DFT results

formula & space group & system & functional & remark & result \\
\hline
PdNi2Al & P4/mmm & at 2.5 GPa & r2SCAN & - & relative volume variation -1.254 % \\
FrCdI3 & Pm-3m & - & PBEsol & - & ΔHf -1.09 eV/atom \\
BaAgSi & P63/mmc & - & HSE06 & - & average volume per atom 28.3 A^3/atom \\
Ta2W4Mo & R-3m & uniaxial strain ε = +0.8% along [0001] & EAM (force field) & without LO-TO splitting & ω_max(Γ) 217 cm⁻¹ \\